First-principles data

[DFT-HSE06] polar orthorhombic ZrO2, manganese atom occupying a zirconium lattice site (remark: this charge state isn't settled): shortest Mn–O bond length, q = +3 = 1.86 Å, Δr(Mn) from the lattice site, q = +3 = 0.39 Å, shortest Mn–O bond length, q = +1 = 1.88 Å, Δr(Mn) from the lattice site, q = +1 = 0.40 Å, shortest Mn–O bond length, q = 0 = 1.86 Å, Δr(Mn) from the lattice site, q = 0 = 0.32 Å